DFT results

Calculations on Ge₃K₂LiRbSi (Pnma, no. 62) with DFT (r2SCAN) yield a formation energy from the elements of -0.28 eV/atom.

Calculations on C₂FeSc (P4/nmm, no. 129) with DFT (r2SCAN) yield a largest local moment of 2.13 μ_B, a saturation magnetisation μ_0M_s of 0.00 T, an absolute value of the spin polarization at E_F of 0.00 % and a magnetic energy difference ΔE = E_other − E_FM (lowest-energy other order) of -72 meV per magnetic atom.

Calculations on Ba₂LaO₆Ta (Fm3̄m, no. 225) with DFT (r2SCAN) yield a shear modulus G of 49 GPa and a Young modulus of 132 GPa.

Calculations on AsSbSe₃ (P3₁, no. 144) with r2SCAN+rVV10 yield an average volume per atom of 28.4 Å^3/atom.

Calculations on Ag₂MoPtTe₆ (P2₁/c, no. 14) with r2SCAN+rVV10 yield a formation energy from the elements of -0.20 eV/atom.

Calculations on B₄FeRe₃ (P6̄m2, no. 187) with DFT (r2SCAN) yield an average volume per atom of 10.3 Å^3/atom.

With DFT (PBEsol), we obtain for MnP-type AsV (Pnma, no. 62) a formation energy from the elements of -0.56 eV/atom.

Calculations on MnFe2In3O9 (Cmcm) with r2SCAN+U yield a net magnetization μ₀M with unconstrained spin directions of 0.11 T and a resultant moment per magnetic site with spin orientations relaxed of 0.58 μ_B.

Calculations on Na3LiCd2Bi2O (Immm) with r2SCAN+rVV10 yield a shear modulus G of 21 GPa and a Young modulus of 52 GPa.

Calculations on Al₂As₂O₁₇Sr₇Ti₄V₂ (I4/mmm, no. 139) (u: 5.8, j: 0.8, double counting: following, bands: pbesol, kelvin: 600) with PBEsol+DMFT at 600 K with U = 5.8 eV and J = 0.8 eV, paramagnetic yield a band gap of the paramagnetic state from DMFT of 0.0 eV, a largest long-lived local moment along one axis in paramagnetic DMFT of 1.44 μ_B and a maximum DMFT instantaneous local moment √⟨m_z²⟩ of 2.39 μ_B.

With r2SCAN+rVV10, we obtain for BiHfInSe (Cmm2, no. 35) a formation energy from the elements of -0.66 eV/atom.

Calculations on the (10-11) surface of ZrTa2N2 (P63/mmc) with DFT (PBEsol) yield a surface energy per unit area of 2.63 J/m².